First-principles data

Q: What does r²SCAN with half a core hole give for an O atom (of a hydroxyl; neighbours Zn at 2.03 Å (which has 4 O), Zn at 2.07 Å (4 O), In at 2.33 Å (6 O); H at 0.965 Å; 0.97 Å from the defect) at interstitial H (charge +1; as a hydroxyl; nearest metals Zn at 2.6 Å, Zn at 2.6 Å, Zn at 2.7 Å, In at 2.9 Å and Ga at 3.1 Å) in InGaZnO₄ quenched into the amorphous state at 270 K ps⁻¹ (1 eV line broadening, absolute energy scale set by the measured peak of ZnO) (remark: such values missed their lab check; a learned potential made the glass)?
A: The oxygen K-edge photoabsorption onset (defined by σ reaching 0.25 Mb) is 533.92 eV, the centre of gravity of the oxygen K-edge X-ray absorption spectrum over 528–548 eV is 540.04 eV, the energy of the 1st of 5 peaks in the oxygen K-edge X-ray absorption spectrum is 536.4 eV, the energy of the 2nd of 5 peaks in the O K-edge XANES is 538.1 eV, the O K-edge photoabsorption peak location (no. 3 of 5) is 541.7 eV and the O K-edge XAS peak position (4th of 5 peaks) is 544.4 eV.